[PBEsol] alpha-cristobalite SiO₂ (101) surface carrying 4.9 × 10¹⁴ single silanols/cm², band of the O-H stretch of OH bonded to Hf (the lower in wavenumber of 2 such; one mode per cell) at the reacting site before the step O-HfCl(OH)2* + H2O → O-Hf(OH)3* + HCl (earlier: HfCl4 binds at O-H and loses Cl as HCl, then H2O replaces the grafted group's Cl with OH, releasing HCl (twice)), 1.6 nm² cell (remark: not checked against measurements; rough, from few k-points): infrared intensity (per cell, summed over both in-plane directions) = 41 km/mol
[r²SCAN molecular dynamics] fluorinated (-111) facet of m-HfO₂ carrying 18.3 F per nm², one impact of a neutral 35 eV Ar atom, incident along the normal, aimed at a point 0.1 Å from the highest atom, which is F, on a line that passes 0.08 Å from F 1.8 Å above the top and 0.69 Å from Hf at the top, slab at 0 K, depths below the host's highest atom, negative above it (remark: one trajectory, not a mean): distance from the projectile to its nearest atom (at 1 fs) = 3.22 Å, distance from the projectile to its nearest atom (at 6 fs) = 2.57 Å, distance from the projectile to its nearest atom (at 11 fs) = 1.94 Å, distance from the projectile to its nearest atom (at 16.6 fs) = 1.45 Å, distance from the projectile to its nearest atom (at 19.4 fs) = 1.43 Å, distance from the projectile to its nearest atom (at 42.1 fs) = 2.76 Å